| Crystal | Symmetry | Case | Theory | Remark | Result |
|---|---|---|---|---|---|
| amorphous multicomponent oxide with In, Ga and Zn cations in a mole ratio of 2:1:1 | - | In atom (neighbours O at 2.05, 2.14, 2.17, 2.32, 2.42 and 2.42 Å; nearest metal Zn at 3.19 Å; 2.65 Å from the defect) at interstitial H (charge +1; as a hydroxyl; nearest metals In at 2.6 Å, In at 2.7 Å, In at 2.7 Å, Zn at 2.8 Å and Ga at 3.2 Å) | LAK ΔSCF on r2SCAN geometries | not checked against measurements; a learned potential made the glass; without the cell's charged background, about 0.2 eV higher per unit of positive charge | core-electron binding energy shift ΔCEBE of In 3d from the In mean in the defect-free film 0.69 eV |
| a-SiO2 (4.1 OH/nm²) | - | band of the symmetric C-H stretch of CH3 bonded to N (2 modes per cell) at the reacting site after the step O-H* + O-Hf(C5H5)(NMe2)2* → (O)2Hf(C5H5)(NMe2)* + HNMe2 (earlier: HfCp(NMe2)3 binds at O-H and loses NMe2 as HNMe2), cell area 1.5 nm² | PBEsol | one small patch, and a learned potential made the glass; the product may have lower forms | mean bond length ⟨r⟩ of the stretching bonds 1.111 angstrom |
| LiPt | P-6m2 | cell and coordinates from the r²SCAN meta-GGA | r2SCAN + Boltzmann transport with a constant mean free path | not checked against measurements | Δρ⊥/ρ0 (orbital, averaged over three axes, Bλ = 100 T·nm) 0.41 %; Δρ⊥/ρ0 (orbital, averaged over three axes, Bλ = 1000 T·nm) 15 %; orbital Δρ∥/ρ0 averaged over three axes at Bℓ = 100 T·nm 0.010 %; orbital Δρ∥/ρ0 averaged over three axes at Bℓ = 1000 T·nm 0.34 % |
| F/O/Ru(0001) coadsorption system (7.9 F/nm² added to 1/4 ML of hcp-site O in a 2×2 pattern) | - | 1.01 nm² surface cell | r2SCAN+rVV10 | from a provisional projection | mean ICOHP for F-Ru pairs where the added F binds to 1 Ru -4.12 eV; mean ICOBI per F–Ru bond, added F with 1 Ru neighbours 0.47 |
| orthorhombic Hf0.5Zr0.5O2(100) film on an amorphous SiO2 substrate | - | Hf atom (bonded to 6 O at 1.97 to 2.30 Å; 2.1 Å from the defect's centre; 4.0 Å into the orthorhombic Hf0.5Zr0.5O2 from the interface) at an O vacancy (charge 0; 5.7 Å into the orthorhombic Hf0.5Zr0.5O2 from the interface) in a stack | HSE06 | one small model of the interface; the alloy is an ordered stand-in | ground-state Hf partial charge from intrinsic atomic orbitals 1.32 e |
| amorphous Al2O3 surface with an OH density of 7.2 nm⁻² | - | reaction O-H* + ZnEt2 → O-ZnEt* + C2H6 (ZnEt2 = diethylzinc), 1.11 nm² supercell | ωB97M-V//r2SCAN+rVV10 | not checked against measurements; one patch of a glass that a learned potential made; the slab has a lower form | reaction energy from the separated reactants to the adsorbed products -2.34 eV; reaction energy between isolated reactants and isolated products -2.00 eV; energy cost of desorbing the volatile by-product 0.33 eV |
| gaseous YOF⁺ | - | doublet, cation of: fluorooxoyttrium | ωB97X-D3(BJ) | - | zero-point energy correction 0.090 eV |
| freestanding (110)-oriented ZrO2 thin film 8 cation layers thick, cut from the ferroelectric orthorhombic Pca2_1 phase | - | P ∥ c, 3 H2O(ads) per face, 37 Å² cell | LDA on r2SCAN+rVV10 geometries | not checked against measurements; sensitive to the arrangement of H | absolute vacuum-level difference between the two surfaces 0.01 eV |
| gaseous LaCp2 | - | name: bis(cyclopentadienyl)lanthanum | binary-encounter-Bethe (BEB) theory on Hartree-Fock orbitals with an ωB97M-V threshold | not checked against measurements; Hartree-Fock's electronic state may differ from DFT's | total electron-impact ionization cross section at 50 eV 27.1 Å²; total electron-impact ionization cross section at 70 eV 27.9 Å²; total electron-impact ionization cross section at 100 eV 26.6 Å²; total electron-impact ionization cross section at 200 eV 20.6 Å²; total electron-impact ionization cross section at 500 eV 11.9 Å²; total electron-impact ionization cross section at 1000 eV 7.15 Å² |
| amorphous multicomponent oxide with In, Ga and Zn cations in a mole ratio of 3:1:1 | - | O atom (bonded to 2 In and 1 Zn; 3.66 Å from the defect) at an O vacancy holding one H (charge +1; as H on metal; the missing O was bonded to 1 In and 3 Zn; nearest metals Zn at 2.0 Å, Zn at 2.1 Å, Zn at 2.4 Å, In at 2.5 Å and In at 3.0 Å) | HSE06 on r2SCAN geometries | such values missed their lab check; a learned potential made the glass | C_Q(¹⁷O) 4.94 MHz |
| zinc-blende BP | F-43m | interstitial Ni, neutral | r2SCAN + T-matrix and Boltzmann transport | this method missed its lab check | defect density threshold for 10% suppression of κph at T = 300 K 4.3e+18 cm⁻³; defect density threshold for 50% suppression of κph at T = 300 K 8.3e+19 cm⁻³ |
| copper | Fm-3m | interstitial helium atom at an extrinsic-type stacking fault lying in the (111) plane | RPBE on r2SCAN geometries | not checked against measurements | minimum segregation energy over the fault sites (E_seg < 0 when bound) -0.045 eV |
| amorphous multicomponent oxide with In, Ga and Zn cations in a mole ratio of 2:1:2 | - | O atom (of a hydroxyl; neighbours Ga at 1.90 Å (which has 4 O), Zn at 2.06 Å (4 O), Zn at 2.24 Å (5 O); H at 1.008 Å; 1.01 Å from the defect) at interstitial H (charge -1; as a hydroxyl; nearest metals Zn at 2.3 Å, Ga at 2.5 Å, Ga at 2.5 Å, Zn at 2.6 Å and Zn at 2.8 Å) | r2SCAN | not checked against measurements; a learned potential made the glass; metals trap two of the electrons, and in HSE06 such forms are almost never as stable as charge +1; without the cell's charged background, about 0.2 eV higher per unit of positive charge; with the core hole its sign may differ | initial-state O 1s core-level binding energy shift relative to the O average in the defect-free film 0.71 eV; initial-state contribution to the O 1s binding energy shift, referenced to the same atom with no defect present 0.30 eV |
| gas-phase reaction AsH2(nPr) → AsH + C3H8 | - | - | transition-state theory on ωB97M(2)//PBE0-D3(BJ) | not checked against measurements; the products need a change of spin | log10 k_uni (s⁻¹) in the high-pressure limit at 200 °C -9.3; log10 k_uni (s⁻¹) in the high-pressure limit at 300 °C -5.3; log10 k_uni (s⁻¹) in the high-pressure limit at 400 °C -2.5 |
| amorphous multicomponent oxide with In, Ga and Zn cations in a mole ratio of 1:2:1 | - | O atom (bonded to 1 In and 3 Zn at 1.94 to 2.37 Å), sample 2, generated by quenching, no defect introduced | r2SCAN with semicore states | such values missed their lab check; a learned potential made the glass | C_Q(¹⁷O) -2.97 MHz |
| baddeleyite-type hafnium oxide | - | N_{i} center, net charge +1 e | r2SCAN | such values missed their lab check | ΔEB(O 1s) w.r.t. perfect bulk (initial-state approx., 1 atom, 2.9 Å from defect center) 0.41 eV; ΔEB(O 1s) w.r.t. perfect bulk (initial-state approx., 1 atom, 3.1 Å from defect center) 0.28 eV; O 1s binding energy shift from the defect-free crystal in the initial-state approximation, for one atom 3.2 Å from the defect centre (lower value of 2 site types at this distance) 0.14 eV; initial-state O 1s core-level binding energy shift relative to the pristine crystal for an atom 3.2 Å from the defect center (higher value of 2 inequivalent site types at that distance) 0.23 eV; ΔEB(O 1s) w.r.t. perfect bulk (initial-state approx., 1 atom, 3.9 Å from defect center) 0.36 eV; ΔEB(O 1s) w.r.t. perfect bulk (initial-state approx., 1 atom, 4.8 Å from defect center) 0.36 eV |
| single Al adatom supported on a MoS2 monolayer sheet | - | - | HSE06//r2SCAN+rVV10 | the same calculation in r2SCAN+rVV10 missed its lab check on barriers; the program warned about an electronic state | adatom migration barrier for hopping in the most favourable direction 0.150 eV |
| (111) rs-SrO/rs-BaO SL | - | R-3m symmetry, 1/1 cation layers per period, zero-stress geometry, a ≤ b ≤ c in pseudocubic notation, single-domain state at constant strain and 0 K | PBEsol | not checked against measurements | relative permittivity perpendicular to the layers, evaluated between ±1 MV/cm 34.8; electric-field-induced polarisation along the stacking direction at 1 MV/cm 2.99 μC cm⁻²; dielectric energy density under a field of 1 MV/cm applied normal to the layers 1.49 J/cm³ |
| reaction RhF6(g) + B2H6(g) → Rh(s) + 2 BF3(g) + 3 H2(g) | - | - | r2SCAN+rVV10//rev-vdW-DF2 | this method missed its lab check, putting depositions too far uphill | ΔEel for the reaction -13.74 eV; ΔG at 200 °C with each gas at 1 bar -15.80 eV; ΔG at 300 °C with each gas at 1 bar -16.17 eV; ΔG at 400 °C with each gas at 1 bar -16.54 eV |
| NH2/NH-terminated amorphous Si3N4 (4.3 NH2/nm², 4.3 NH/nm²) | - | reaction N-H* + Mo(MeCp)(CO)2(NO) → N-Mo(CO)2(NO)* + MeCpH (Mo(MeCp)(CO)2(NO) = dicarbonyl(methylcyclopentadienyl)(nitrosyl)molybdenum) at a full inhibitor layer of acetic acid (bound by AcOH + NH2* → C2H3O2* + NH3; 4.3 per nm²), 1.16 nm² supercell | HSE06-D3(BJ)//r2SCAN+rVV10 | not checked against measurements; its edge-sharing tetrahedra may be unusually reactive; one patch of a glass that a learned potential made; the slab has a lower form | TS energy relative to separated reactants 2.10 eV; activation energy from the adsorbed state 2.98 eV; inhibitor-induced shift in transition-state energy (inhibited minus uninhibited surface, each at its best site) 1.62 eV; reaction energy from the separated reactants to the adsorbed products 0.46 eV; reaction energy between isolated reactants and isolated products 1.21 eV |
| hydroxylated β-Ga2O3(010), with 5.8 terminal OH and 5.8 bridging OH per nm², after adsorbing 4.4 HCl per nm² | - | 1.37 nm² cell | r2SCAN+rVV10 | from a provisional projection | mean ICOHP for H-O pairs where the added H binds to 1 O -8.73 eV; mean ICOBI per H–O bond, added H with 1 O neighbours 0.70 |
| amorphous In-Ga-Zn oxide (In:Ga:Zn = 3:2:1) | - | O atom (bonded to 1 In, 2 Ga and 1 Zn; 3.78 Å from the defect) at interstitial H (charge -1; as H on metal; nearest metals In at 1.9 Å, In at 1.9 Å, Zn at 2.7 Å, In at 3.2 Å and In at 3.3 Å) | r2SCAN | such values missed their lab check; a learned potential made the glass; usually not the lowest form at this charge; the sign means little, as η is near 1 | C_Q(¹⁷O) -2.56 MHz; electric field gradient asymmetry parameter 0.91 |
| clean AlN(10-10) | - | C atom (bonded to 2 C and N) of intact adsorbed aniline, θ = 1.08 nm⁻² | HSE06 ΔSCF on r2SCAN+rVV10 geometries | not checked against measurements; less sure, as electrons probably drifted into a level that the hole pulls down | C 1s core-level shift relative to C bonded to N and 2 C in gas-phase aniline 0.25 eV |
| clean germanium (001) surface with a 2×1 reconstruction | - | reaction GeCl4(g) → GeCl3* + Cl* (dissociative adsorption; the two halves go to facing atoms of two dimer rows) at whichever two nearby dimer atoms give the lowest path (bare Ge and bare Ge), 2.56 nm² surface cell | r2SCAN+rVV10 | - | zero-point energy correction to the activation energy from the adsorbed state -0.01 eV; zero-point energy correction to the transition-state energy relative to the separated reactants 0.00 eV; ΔZPE_ads before reaction 0.01 eV; zero-point correction to ΔE_rxn, from the separated reactants to the product 0.01 eV |
| gaseous (CF3)2CCN | - | - | ωB97M-V//ωB97X-D3(BJ) | not checked against measurements | electron affinity (adiabatic) 3.64 eV |
| amorphous multicomponent oxide with In, Ga and Zn cations in a mole ratio of 5:1:3 | - | H atom (neighbours Ga at 1.61 Å (which has 4 O), Zn at 1.78 Å (3 O); nearest O at 2.26 and 2.57 Å) at an O vacancy holding one H (charge -1; as H on metal; the missing O was bonded to 1 Ga and 2 Zn; nearest metals In at 1.6 Å, In at 1.8 Å, Zn at 1.9 Å, Zn at 3.5 Å and In at 3.6 Å) | LAK on r2SCAN geometries | such values missed their lab check, which had only other elements; a learned potential made the glass; it may ionize in a larger cell; metals trap two of the electrons, and in HSE06 such forms are almost never as stable as charge +1 | nuclear quadrupole coupling constant C_Q of ²H 0.083 MHz; electric field gradient asymmetry parameter 0.25 |
| TiN(111), with a full layer of O in the places of the next N, and H on one O in three | - | reaction O-H* + Hf(NMe2)4 → O-Hf(NMe2)3* + HNMe2 (first ligand exchange), 0.93 nm² surface cell | r2SCAN+rVV10 | not checked against measurements; includes a rearrangement after desorption; other bonds change too | energy needed to release the adsorbed product into the gas phase -0.15 eV |
| Si(100)-(2×1), with one H on each dimer atom | - | C atom (in C4F5; bonded to 2 C, and to Si of the surface) of reacted hexafluorobutadiene (split into C4F5 (on Si) and F (on Si)), coverage 0.85 per nm² | r2SCAN ΔSCF on r2SCAN+rVV10 geometries | not checked against measurements; other products may be lower | core-level C 1s binding-energy shift (relative to C bonded to 2 C and F in gaseous C4F6) -4.69 eV; initial-state part of the C 1s shift (relative to C bonded to 2 C and F in gaseous C4F6) -2.51 eV; final-state (screening) part of the C 1s shift (relative to C bonded to 2 C and F in gaseous C4F6) -2.18 eV |
| amorphous Si2N2O with one added Mo atom | - | for q = +3, averaged over cells with only the lowest-energy site of each counted | r2SCAN | this method missed its lab check; a learned potential made the glass; the guest binds to a flaw of the glass in some cells | d_min(Mo–X), X = any neighbouring atom 2.01 angstrom |
| bridged organosilica glass (SiCOH) with 25% CH2 and 75% O bridges (simulated as Si32C16O48H32) | - | reaction Si-O + HBr → Si-Br + H-O of one molecule with one Si-O bond, at one 1.62 Å bond picked for a low product, with the attacked Si bonded to 4 O, and the leaving O to 2 Si at an angle of 131° to the bond, in the product | r2SCAN+rVV10 | the glass is a bond-switching model | net atomic charge on the attacked Si (Bader) 3.16 e; leaving O Bader charge -1.49 e; q_Bader(Br of the molecule) -0.71 e; Bader charge on the transferred H atom 0.66 e |
| molybdenum phosphide | P-6m2 | substrate-free layer, 1.11 nm thick, parallel to the (0001) plane, ordered array of 5.5 nitrogen adatoms per nm² on the upper face of 7 atomic layers ending in molybdenum on both sides | PBEsol on rescaled r2SCAN geometries | - | Fermi-level DOS normalized per conductor atom 0.719 states/(eV atom) |
| gas-phase protolysis Si(CH3)3(N(CH3)2) + HCl → SiCl(CH3)3 + HN(CH3)2 | - | - | transition-state theory with Eckart tunneling on PBE0-D3(BJ)//ωB97X-D3(BJ) | the same calculation in ωB97M-V missed its lab check on rates; overstated, as the saddle lies below the reactants | log₁₀ of the rate coefficient in cm³ molecule⁻¹ s⁻¹ at 100 °C in the high-pressure limit -15.8; log₁₀ of the rate coefficient in cm³ molecule⁻¹ s⁻¹ at 200 °C in the high-pressure limit -15.5; log₁₀ of the rate coefficient in cm³ molecule⁻¹ s⁻¹ at 300 °C in the high-pressure limit -15.3; log₁₀ of the rate coefficient in cm³ molecule⁻¹ s⁻¹ at 400 °C in the high-pressure limit -15.1 |